Calculations on Fe1 Ni1 O5 P1 (C2/c, #15) (transition: Néel) with PBE force theorem, mean field yield a mean-field Néel temperature by the force theorem of 770 K.

Calculations on Fe6 Ge6 Li1 (P6/mmm, #191) (transition: Néel) with PBE force theorem, mean field yield a mean-field Néel temperature by the force theorem of 1082 K.

Calculations on Al3 Fe1 Zr2 (Pmna, #53) (transition: Néel) with PBE force theorem, mean field yield a mean-field Néel temperature by the force theorem of 290 K.

With PBE force theorem, mean field, we obtain for As1 Mn1 Nb1 (Pnma, #62) (transition: Néel) a mean-field Néel temperature by the force theorem of 728 K.